r2SCAN meta-GGA gives hafnium indium nitride (Hf3InN) in Pm-3m (remark: without LO-TO splitting) a highest-frequency Γ mode without LO–TO splitting of 457 cm⁻¹.
SCAN predicts that scandium indium selenide (ScInSe2) in P63/mmc (remark: doubtful: it includes the strain energy of another functional's geometry) has an E_f of -1.33 eV/atom.
HSE06 hybrid DFT predicts that PbGe3Se2Te2 in Cm has a V/N of 27.4 Å3/atom.
DFT (PBEsol) predicts that ordered K0.5Rb1.5PdH2 in Amm2 has an effective mass of electrons of 0.31 m_e.
HSE06 hybrid DFT gives scandium yttrium nitride (Sc4Y3N7) in Immm a theoretical energy band gap of 0.98 eV.
DFT (PBEsol) predicts that intermetallic ZrNbAl4 in F-43m ((001) plane strained biaxially by +1%) has a DOS within ~0.2 eV of EF of 0.391 states/eV per atom, a strain energy of 3.064 meV atom⁻¹ and a mean in-plane stress (negative in compression) of 2.911 GPa.
DFT (PBEsol) predicts that MgIrP in P-6m2 has a C33 of 90.21 GPa, a C44 of 25.92 GPa, an unscreened plasma energy averaged over polarisation directions of 6.712 eV, an ab-plane unscreened plasma frequency of 7.603 eV, a c-axis unscreened plasma energy of 4.419 eV and a (ρλ)_avg over directions of 9.347 10⁻¹⁶ Ω m².
LDA (VWN) predicts that Sc3ZrCu2 in P4/mmm (+1.2% biaxial strain in the (001) plane) has a DOS within ~0.2 eV of EF of 0.954 states/eV per atom.
DFT (PBEsol) predicts that TiS in P63/mmc (-2.4% biaxial strain in the (10-10) plane) (remark: without LO-TO splitting) has a highest-frequency Γ mode without LO–TO splitting of 385 cm⁻¹.
SevenNet-l3i5 (machine-learned potential) gives niobium zirconium nitride (NbZrN) in P4/nmm a bulk modulus of 117 GPa.
v2-sregTM predicts that ordered CdS0.2Se0.4Te0.4 in I4mm has a DOS within ~0.2 eV of EF of 0.132 states/eV per atom.
MACE-MPA-0 (machine-learned potential) gives RuZn2 in P4/mmm a C44 of 70.31 GPa, a Poisson's ratio νH in the Hill approximation of 0.345, a polycrystalline longitudinal sound velocity of 4.627 km/s, a transverse wave speed cT in a polycrystalline solid of 2.250 km/s and a Debye temperature (elastic) of 291.9 K.
evGW0@r²SCAN gives ordered Sn0.25Si0.75O2 in Cmmm (with the lattice vectors of GeSi3O8) a theoretical energy band gap of 7.79 eV.
HSE06 hybrid DFT predicts that MgIn4GaO8 in R3m has a V/N of 12.9 Å3/atom.
TM predicts that AgZn2AlS4 in I-42m has a theoretical direct band gap of 2.031 eV.
DFT (PBEsol) gives Ga2O3 in Pbcn (-2% uniaxial strain along [001]) a theoretical energy band gap of 2.42 eV. Experimentally, unstrained Ga2O3 (β, C2/m) has a band gap of 4.85 eV.
DFT (PBEsol) gives intermetallic TiRhAl2 in P4mm a lowest Γ-point phonon frequency excluding acoustic modes (imaginary reported as negative) of 177.5 cm⁻¹.
MACE-MPA-0+D3(BJ) (machine-learned potential) gives Zn3PBrI2 in Pm (remark: without LO-TO splitting) a highest-frequency Γ mode without LO–TO splitting of 340 cm⁻¹.
DFT-LDA gives ordered CdGe0.5Si0.5N2 in I-4 a V/N of 12.0 Å3/atom.
BEEF-vdW gives ordered GaP0.5Sb0.5 in C2/m an E_f of 0.02 eV/atom.
DFT-LDA gives intermetallic BaPdZn2 in R-3m a V/N of 22.4 Å3/atom.
r2SCAN meta-GGA predicts that ordered In0.8Al0.2N in R3m has an E_f of -0.31 eV/atom.
MACE-MPA-0+D3(BJ) (machine-learned potential) gives W4Se5STe2 in P1 a V/N of 21.4 Å3/atom.
PBEsol+DMFT predicts that Fe7Co in Im-3m has a highest long-lived on-site d-electron moment in the paramagnetic (PM) phase of 2.064 μB and a max. d-shell μ_inst of 2.486 μB.